Computed values

We ran RPBE//rev-vdW-DF2 on Al(acac)* → Al* + acac* on the Cu(111) surface (acac: acetylacetonate) (remark: this method puts whole depositions too far uphill) and found that its ΔrE for separately adsorbed species is 2.83 eV. We ran optB88-vdW//rev-vdW-DF2 on splitting of CH3C(CH2)O* into co-products CH3CO* and CH2* on the (110) face of molybdenum (remark: the same calculation in rev-vdW-DF2 missed its lab check) and found that its barrier height from the adsorbed reactant to the transition state is 0.69 eV.